{"formula": "TaNbMo4P6", "sg": "P-6m2", "case": "neutral Mo-site vacancy (site 1 of 2), 48-atom cell, chemical potentials of the pure elements", "xc": "PBEsol", "remark": "doubtful", "E_f [eV]": 2.93}
{"formula": "Sc4Ga5Al", "sg": "P4/m", "case": "neutral Al-on-Ga antisite defect (9-fold site), 30-atom cell, chemical potentials of the pure elements", "xc": "SevenNet-l3i5 (machine-learned potential)", "E_f [eV]": 0.34}
{"formula": "Ba2Au3Sn4Ge", "sg": "P-4m2", "case": "neutral Ge-on-Sn antisite defect (site 1 of 3), 30-atom cell, chemical potentials of the pure elements", "xc": "HSE06", "remark": "doubtful: it includes the strain energy of another functional's geometry", "E_f [eV]": 0.46}
{"formula": "Ti2Mn2Rh2GaAl", "sg": "P-4m2", "case": "neutral Ga-site vacancy, 32-atom cell, chemical potentials of the pure elements", "xc": "r²SCAN", "remark": "doubtful: the cells may be in different spin or electronic states, so their differences needn't come from the stated change", "E_f [eV]": 1.10}